crystal  space group  system  functional  remark  E$_{form}$ [eV]
In3Ga4AlN8  R3m  neutral Ga vacancy (site 2 of 4), 48-atom cell, from the pure elements  hybrid DFT (HSE06)  doubtful: it includes the strain energy of another functional's geometry  7.39
La2Cu2P3  P-1  neutral La vacancy (10-fold site), 28-atom cell, from the pure elements  MS1  doubtful: it includes the strain energy of another functional's geometry  5.05
rhombohedral Ta$_{3}$TiO$_{6}$  R-3  neutral Ta self-interstitial (Ta$_\text{i}$), 40-atom simulation cell, with respect to the elemental phases  DFT-PBEsol  -  3.16
IrPt2Ni3Al6  P4mm  neutral Pt vacancy (next to 8 Al, 1 Ni and 5 Pt), 48-atom cell, from the pure elements  DFT-PBEsol  -  1.42
monoclinic AlIn$_{2}$Sr$_{2}$  C2/m  neutral Al self-interstitial (Al$_\text{i}$), 30-atom simulation cell, with respect to the elemental phases  PET-MAD-S 1.6 (machine-learned potential)  -  0.75
triclinic In$_{6}$P$_{2}$As$_{3}$Sb  P1  neutral vacant P site (Va$_\text{P}$) (site 2 of 2), 24-atom simulation cell, with respect to the elemental phases  hybrid DFT (HSE06)  doubtful: it includes the strain energy of another functional's geometry  2.52
cubic AgIrZrSc  F-43m  neutral antisite Sc on the Ag sublattice (Sc$_\text{Ag}$), 32-atom simulation cell, with respect to the elemental phases  DFT (r2SCAN)  -  0.63
VOs  Pm-3m  neutral Os vacancy, 32-atom cell, Os-rich  SCAN+rVV10  doubtful: it includes the strain energy of another functional's geometry  1.50
trigonal ordered Sr$_{0.5}$Ca$_{0.5}$AgAs  P-3m1  neutral As self-interstitial (As$_\text{i}$), 24-atom simulation cell, with respect to the elemental phases  r²SCAN+D4  -  1.83
tetragonal SnHf$_{2}$Sb$_{3}$  P-4m2  neutral vacant Sb site (Va$_\text{Sb}$) (5-fold site), 24-atom simulation cell, with respect to the elemental phases  DFT-PBEsol  -  2.91
orthorhombic Zn$_{3}$Cd$_{2}$MgTe$_{6}$  Pmm2  neutral antisite Cd on the Te sublattice (Cd$_\text{Te}$) (site 3 of 6), 24-atom simulation cell, with respect to the elemental phases  vdW-DF2  doubtful: it includes the strain energy of another functional's geometry  2.42
rhombohedral SnSrK$_{2}$Cl$_{6}$  R3  neutral antisite Sr on the K sublattice (Sr$_\text{K}$) (site 1 of 2), 30-atom simulation cell, with respect to the elemental phases  DFT (r2SCAN)  -  -0.54